Computed values

[DFT-PBEsol] TaMo4 (I4/mmm, no. 139), Nb_Mo (8-fold site), 1 in 20 (remark: doubtful: the average over energy may be far from the value at the Fermi level itself, and can even change the other way): electronic density of states near the Fermi level (within about 0.4 eV) = 0.478 states/eV per atom
[DFT-HSE06] Ba2MgPd4In3 (C222, no. 21), La_Ba, 1 in 6: electronic density of states near the Fermi level (within about 0.4 eV) = 0.462 states/eV per atom
[r2SCAN+D3(BJ)] Pt3TeSSe4 (P3m1, no. 156), Bi_Te, 1 in 4: electronic density of states near the Fermi level (within about 0.4 eV) = 0.215 states/eV per atom
[SCAN+rVV10] TaMoSe2Te2 (P3m1, no. 156), V_Mo⁰ (next to 6 Te), 36-atom cell: electronic density of states near the Fermi level (within about 0.4 eV) = 0.487 states/eV per atom, spin polarisation in the vicinity of the Fermi level = -11.57 %
[r2SCAN+rVV10] Pt4Pd5In4 (P-1, no. 2): electronic density of states near the Fermi level (within about 0.4 eV) = 0.398 states/eV per atom
[DFT-PBEsol] NbFeB4 (P6/mmm), Ni substituting for Fe, 1 in 4: electronic density of states near the Fermi level (within about 0.4 eV) = 0.332 states/eV per atom
[DFT-HSE06] Ti2Ni3Cu3 (R32, no. 155): electronic density of states near the Fermi level (within about 0.4 eV) = 0.322 states/eV per atom
[DFT-r2SCAN] Sc3SnCN (P-3m1, no. 164), S_N, 1 in 6: electronic density of states near the Fermi level (within about 0.4 eV) = 0.354 states/eV per atom
[HSEsol] Ag2Cu3In (P3m1), Zn substituting for Ag (site 3 of 4), 1 in 16: electronic density of states near the Fermi level (within about 0.4 eV) = 0.260 states/eV per atom
[r2SCAN+SOC] Mg3Hf3Zr (P63/m, no. 176): electronic density of states near the Fermi level (within about 0.4 eV) = 0.806 states/eV per atom
[DFT-HSE06] Ti2Pt9Pd (P4/mmm, no. 123): electronic density of states near the Fermi level (within about 0.4 eV) = 0.560 states/eV per atom
[DFT-r2SCAN] Nb2IrCo3 (P63/mmc, no. 194) (remark: doubtful: a missing or small moment may come from starting with too little spin, or none): electronic density of states near the Fermi level (within about 0.4 eV) = 1.243 states/eV per atom
[r2SCAN+D3(BJ)-ATM] NiAs-type SnCu (P63/mmc, no. 194), Mg_Sn, 1 in 16: electronic density of states near the Fermi level (within about 0.4 eV) = 0.306 states/eV per atom
[DFT-PBEsol] RuPt (P4/mmm, no. 123), O_i⁰, 32-atom cell: electronic density of states near the Fermi level (within about 0.4 eV) = 1.299 states/eV per atom
[DFT-PBEsol] Fe3Pt (Pm-3n, no. 223), Ni_Pt, 1 in 8: electronic density of states near the Fermi level (within about 0.4 eV) = 0.907 states/eV per atom, spin polarisation in the vicinity of the Fermi level = -42.57 %, total spin magnetic moment of the cell = 67.69 μ_B, largest local spin magnetic moment μ_spin = 2.708 μ_B
[DFT-HSE06] Ti5Ru6Sb (Immm, no. 71): electronic density of states near the Fermi level (within about 0.4 eV) = 0.404 states/eV per atom